Task: estimate the r2SCAN+rVV10 result for the reaction GeH4(g) → GeH3* + H* (dissociative adsorption) at the two atoms of one dimer (bare Si and bare Si) on Br-terminated Si(001)-(2×1) except at the reaction site (2.36 nm² simulation cell) (remark: not checked against measurements).
Answer: adsorption energy prior to reaction, negative for binding -0.61 eV and reaction energy relative to the separated reactants -2.49 eV

Task: estimate the r2SCAN+rVV10 result for the etch step (*O)3SiH + H2O(g) → (*O)2SiH(OH) + *OH (H2O breaking the Si-O back bond) on hydroxylated α-cristobalite SiO2(101) surface with a single-silanol density of 4.9 OH/nm² (in-plane supercell area: 1.63 nm2) (remark: not checked against measurements).
Answer: pre-reaction adsorption energy, negative for a bound state -0.66 eV, reaction energy from the separated reactants to the product 0.37 eV and reaction energy from the separated reactants to the product, at the best site found -0.18 eV

Q: What does HSE06-D3(BJ)//r2SCAN+rVV10 give for the etch step (*Ge)(*GeH)(*Si)SiH + Cl2(g) → (*Ge)(*Si)SiHCl + *GeHCl (Cl2 breaking the Si-Ge dimer bond) on Si0.5Ge0.5(100)(2×1) with one H per dimer atom (starting geometry around one Si atom: bonds of 1.49 Å (Si-H), 2.36 Å (Si-Si), 2.40 and 2.45 Å (Si-Ge), in a cell of 1.22 nm²) (remark: not checked against measurements; one random arrangement of the alloy)?
A: The pre-reaction adsorption energy, negative for a bound state is -0.24 eV and the reaction energy from the separated reactants to the product is -3.27 eV.